## HfZrO4 (Pc), Ge on Hf's site, net spin 0 μB at charge 0 and 1 μB at charge -1
HSE06 + one-dimensional multiphonon theory results
remark: one charge is never the lowest (negative U); one vibration describes it poorly; from an extrapolated curve; such values missed their lab check badly, and real capture can be far faster
direct multiphonon electron capture cross-section at room temperature, charge state 0: 8.5e-16 cm²
direct multiphonon electron capture cross-section at 150 K, charge state 0: 9.9e-16 cm²
direct multiphonon electron capture cross-section at 450 K, charge state 0: 7.7e-16 cm²
electron capture coefficient C_n at room temperature by direct multiphonon capture, initial charge state 0: 7.4e-09 cm³/s
E_a of the electron capture cross section around 300 K, defect initially in charge state 0: 0.00 eV